Simulation summary

When As4Th3 (space group I-43d, #220) (carriers: holes) is calculated with PBEsol, with the gap widened to HSE06's, the electronic permittivity with the gap widened to HSE06's is 22.7 and the static permittivity with the gap widened to HSE06's is 36.9.
We ran Boltzmann transport at a constant relaxation time (r2SCAN's bands fitted to HSE06's, with spin-orbit coupling) on ordered In0.5Al0.5Sb (space group I-42d, #122) (temperature: 300, bands: hse06, doping: 19) and found that its Seebeck coefficient with 10¹⁹ electrons per cm³ at 300 K from the bands alone is -180 μV/K, its conductivity mass with 10¹⁹ electrons per cm³ at 300 K is 0.13 mₑ, its complexity factor with 10¹⁹ electrons per cm³ at 300 K is 4.8, its peak power factor with electrons at 300 K for 10 fs is 12.7 μW/(cm K²), its peak power factor with electrons at 300 K for 10 fs along the best axis is 13.3 μW/(cm K²) and its ratio of the best axis's peak power factor with electrons at 300 K to the worst axis's at that doping is 1.2.
We ran HSE06+D3 on 4H-S2Sn and found that its magnetic moment is 0.00 μB/atom.
We ran r²SCAN on BePtS2 (space group P42/mmc, #131) and found that its density is 6.73 g/cm³, its energy above competing phases is 47 meV/atom and its cohesive energy is 4.68 eV/atom.
We ran r²SCAN on HfInLiPd (space group F-43m, #216) and found that its density is 9.97 g/cm³, its energy above competing phases is -14 meV/atom and its cohesive energy is 4.19 eV/atom.
We ran r²SCAN on K7CaSc(CN2)6 (space group R3m) and found that its formation energy is -0.75 eV/atom.
We ran r2SCAN+rVV10 on GePtS (space group P213, #198) and found that its magnetic moment is 0.00 μB/atom.
We ran r²SCAN on Ag6Cd3S3Sb4Se9 (space group P1, #1) and found that its density is 5.53 g/cm³, its energy above competing phases is 19 meV/atom and its cohesive energy is 2.83 eV/atom.